Simulation summary

## ordered Ge0.25Si0.75O2 in Pmmm, +0.8% biaxial strain parallel to (001)
DFT (PBEsol) results
maximum distance from O to its first-shell neighbors: 1.889 Å
perpendicular strain ε⊥ along the (001) normal: -0.232 %